Simulation summary

Y₂ZnAl intermetallic in P4/mmm by GGA-PBEsol → calculated band gap 0.00 eV
MgCd5S5Se in P3m1 by GGA-PBEsol → calculated band gap 0.85 eV